Calculated properties

Within LDA, tetragonal MgScAl<sub>6</sub> intermetallic (P4/mmm) is found to have an average DOS within approximately ±0.2 eV of the Fermi level of 0.416 states/eV per atom. tetragonal Y<sub>4</sub>FeNi<sub>3</sub> intermetallic (I4/mmm) was studied in r²SCAN+rVV10, where its average DOS within approximately ±0.4 eV of the Fermi level equals 0.697 states/eV per atom.